Computed values

Formula & Space group & System & Functional & Result \\
\hline
Ir-Al compound IrAl & Pnma & - & GGA-PBE & DOS near E$_F$ (about ±0.2 eV) 0.457 states/eV per atom \\
VSSe & P$\bar{6}$m2 & FM state & WC & DOS near E$_F$ (about ±0.2 eV) 0.519 states/eV per atom; spin polarisation in the vicinity of the Fermi level -25.11 %; largest on-site spin moment 0.915 μ_B \\